{"formula": "ordered Hf0.5Zr0.5O2", "sg": "P-1", "case": "(1-11) slab", "xc": "r2SCAN+rVV10", "valence band maximum below the vacuum level [eV]": 6.90}
{"formula": "ZrSnF6", "sg": "P2/c", "case": "(010) slab", "xc": "r2SCAN+rVV10", "valence band maximum below the vacuum level [eV]": 6.45}
{"formula": "Sr2Bi2S5", "sg": "Pnma", "case": "(100) surface", "xc": "r2SCAN+rVV10", "valence band maximum below the vacuum level [eV]": 5.66}
{"formula": "ordered CdPbSb1.5P0.5", "sg": "C2", "case": "(100) slab", "xc": "r2SCAN+rVV10", "valence band maximum below the vacuum level [eV]": 4.59}
{"formula": "dimorphite (As4S3)", "sg": "Pnma", "case": "(010) slab", "xc": "r2SCAN+D4", "valence band maximum below the vacuum level [eV]": 6.03}
{"formula": "CuMgInTe3", "sg": "I-42d", "case": "(110) slab", "xc": "r2SCAN+rVV10", "valence band maximum below the vacuum level [eV]": 5.12}
{"formula": "α-SrSiO3", "sg": "C2/c", "case": "(10-1) slab", "xc": "r²SCAN", "valence band maximum below the vacuum level [eV]": 6.49}
{"formula": "K2ZrO3", "sg": "Pnma", "case": "(011) surface", "xc": "r²SCAN", "valence band maximum below the vacuum level [eV]": 3.75}
{"formula": "SiTeS", "sg": "C2/m", "case": "(101) surface", "xc": "r²SCAN", "valence band maximum below the vacuum level [eV]": 5.85}
{"formula": "Mg3Al2Se6", "sg": "R-3m", "case": "(0001) slab", "xc": "r²SCAN", "valence band maximum below the vacuum level [eV]": 5.17}
{"formula": "NiCrO4", "sg": "Cmcm", "case": "(011) slab", "xc": "r²SCAN", "valence band maximum below the vacuum level [eV]": 7.35}
{"formula": "wurtzite-stannite Li2CdGeS4", "case": "(010) slab", "xc": "r2SCAN+rVV10", "valence band maximum below the vacuum level [eV]": 6.28}